Compound  Symmetry  Case  Functional  Remark  Signed birefringence (nε − nω)  experiment
zinc-blende CdS  F-43m  at 1 GPa  GGA-PBEsol  -  0.000  CdS (P63mc) at ambient pressure: size of the birefringence = 0.014 (single crystal, at 550 nm)
CdI2-type MgBr2  -  biaxial ε∥ = +1%, (0001) plane  PBE+D3(BJ)  doubtful  -0.093  -
Al2O3  R3m  -  GGA-PBE  doubtful  -0.033  Al2O3 (corundum, R-3c): size of the birefringence = 0.008 (single crystal, visible)
Na3PSe4  I-43m, cubic  with the lattice vectors of Na3SbSe4  GGA-PBEsol  -  0.000  -
rock-salt AgCl  -  biaxial ε∥ = +1%, (001) plane  LDA  doubtful  0.036  -
quartz-type GeO2  -  -  GGA-PBEsol  doubtful  0.033  size of the birefringence = 0.04 (hexagonal)
Li2HfN2  P-3m1, trigonal  -  GGA-PBE  doubtful  -0.539  -
spinel CdRh2O4  -  -  r²SCAN  -  0.000  -
SnS2  Fd-3m, cubic  -  AM05  -  0.000  SnS2 (CdI2 type, P-3m1): size of the birefringence = 0.69 (single crystal, at 690 nm)
Cd3ZnSe4  P-43m, cubic  with the lattice vectors of Cd3ZnS4  GGA-PBE  -  0.000  -
cubic CdTe  -  -  GGA-PBEsol  -  0.000  -
Th2N2Te  I4/mmm  -  GGA-PBEsol  doubtful: two programs disagree under PBEsol  -0.275  -
InAlO3  R-3c, rhombohedral  -  GGA-PBEsol  doubtful  -0.031  -
γ-CuI  -  -  GGA-PBEsol  -  0.000  -
SrTiO3  P4mm, tetragonal  -  GGA-PBEsol  doubtful  -0.032  SrTiO3 (phase not stated): size of the birefringence = 0.001 (single crystal, 99% 18O-substituted, ferroelectric, approximate low-temperature maximum, zero field, rotating analyzer)
α-cristobalite-like CO2  -  biaxial ε∥ = -3.6%, (001) plane  GGA-PBEsol  doubtful  0.046  -
ZnTe  F-43m  -  GGA-PBE  -  0.000  -
MgZnO2  R3m, rhombohedral  -  r²SCAN  doubtful: two programs disagree under PBEsol  -0.031  -
Ba2ZrTiO6  P4mm, tetragonal  biaxial ε∥ = +3%, (001) plane  GGA-PBEsol  doubtful  -0.065  -
ZnO  F-43m  -  GGA-PBE  -  0.000  ZnO (zincite, P63mc): size of the birefringence = 0.016 (at 589 nm, natural crystal, 99.63% ZnO)
Zn4TeSe3  P-43m, cubic  -  LDA  -  0.000  -
ScInN2  R-3m, rhombohedral  biaxial ε∥ = -1.6%, (0001) plane  GGA-PBEsol  doubtful  -0.035  -